Ta5NbC6 in C2/m, dilute Ca solute by r2SCAN meta-GGA → heat of solution of Ca 0.15 eV, heat of solution of Ca at saturation 0.67 eV, change of volume by one atom of Ca 4.7 Å³